Simulation summary

With PBE, we obtain for IrNiGe2 [Pmn21, #31] (under biaxial strain of +1% in the (001) plane, other dimensions fixed) an energy relative to the unstrained cell of 3.245 meV/atom and a mean in-plane stress, positive in tension of 3.446 GPa.

With PET-OMat-S (machine-learned potential), we obtain for Ni2GeSi [P21, #4] ((001)-plane biaxial strain: -0.8%) an energy relative to the unstrained cell of 0.447 meV/atom and a mean in-plane stress, positive in tension of -0.735 GPa.